Computed values

(21-32)-oriented Sr2CaO3 surface (space group P-3m1), outermost layer Sr2CaO3, subsurface Sr2CaO3 / r²SCAN / γ_surf: 1.01 J/m^2
barium orthogermanate (space group P2_1/c), K_Ba, 4e (0.32, 0.66, 0.58) / r2SCAN with HSE06 band edges / ZPL of the conduction-band-to-defect transition (initial charge state 0): 4.54 eV / lattice relaxation energy for electron capture by the 0 charge state: 1.41 eV / average vibrational quantum for electron capture by a centre of charge 0: 47 meV / lower bound on the Huang–Rhys factor S for electron capture in charge state 0: 30.1 / classical CC-diagram barrier to nonradiative electron trapping by a defect of charge 0: 1.73 eV / emission peak energy for radiative electron capture in charge state 0: 3.13 eV
BiCuO2 (space group P2_1/m), V_Bi / HSE (remark: further charges may be stable) / (1−/2−) thermodynamic transition level above the valence band edge: 0.35 eV / (1−/2−) thermodynamic transition level below the conduction band edge: 1.48 eV / (2−/3−) thermodynamic transition level above the valence band edge: 0.59 eV / (2−/3−) thermodynamic transition level below the conduction band edge: 1.24 eV
(10-12)-oriented ScInW2O8 surface (space group P-3m1), outermost layer half a layer of O, subsurface O, from the bulk band edges / r2SCAN+U / ionization potential: 6.91 eV
lithium hexafluorotantalate (space group R-3), Ta_Li / r2SCAN with HSE06 band edges / (4+/3+) thermodynamic transition level above the valence band edge: 4.23 eV / (4+/3+) thermodynamic transition level below the conduction band edge: 4.39 eV / (3+/2+) thermodynamic transition level above the valence band edge: 5.43 eV / (3+/2+) thermodynamic transition level below the conduction band edge: 3.18 eV / (2+/1+) thermodynamic transition level above the valence band edge: 6.58 eV / (2+/1+) thermodynamic transition level below the conduction band edge: 2.03 eV
ordered Cd0.8Zn0.2S (space group R3m), V_S, Wyckoff position 3a (0, 0, 0.45) / HSE (remark: further charges may be stable) / (2+/0) thermodynamic transition level above the valence band edge: 1.70 eV / (2+/0) thermodynamic transition level below the conduction band edge: 0.50 eV
(101)-oriented Dy2Be2GeO7 surface (space group P-42_1m), outermost layer BeO (out of BeO2), subsurface O (out of BeO2) and DyO, from the bulk band edges / r²SCAN (remark: 4f levels left out) / electron affinity (EA): 2.20 eV
Sr3In2P4 (space group Pnnm), Sn_In, growth conditions giving the lowest defect formation energy / r2SCAN+rVV10 with HSE06 band edges (remark: further charges may be stable) / E_f(q = +1, EF = E_VBM): -0.40 eV / E_f(q = -1, EF = E_VBM): 2.40 eV